Calculated properties

[r²SCAN] IrPtNi4Si6 [Pmm2]: calculated band gap = 0.0 eV
[r²SCAN] AgAlGeSe4 [I-4]: shear modulus (Hill average) = 18.64 GPa, Young's modulus (Hill average) = 47.75 GPa, elastic constant C11 = 52.90 GPa, elastic constant C12 = 21.55 GPa, elastic constant C13 = 32.09 GPa